r2SCAN run on cubic Laves phase ThMg₂, (100) face, terminated by 2 Mg, with Th beneath finished: work function = 3.54 eV